Computed values

Calculations on a surface Ta atom (bonded to 5 N, and to Cl of the adsorbate; 0.7 Å below the adsorbate-free surface's top heavy atom; one of 2 alike) beside intact adsorbed ZrCl4 on clean (100) facet of the cubic polymorph of TaN (distorted structure) (θ = 0.65 nm⁻²) with r²SCAN+rVV10 (remark: the thin slab distorts; the surface is metastable, as it has a lower form) yield a minimum Ta–N bond length of 2.14 Å, a maximum Ta–N bond length of 2.31 Å and a Ta–Cl bond length to the adsorbate of 2.54 Å.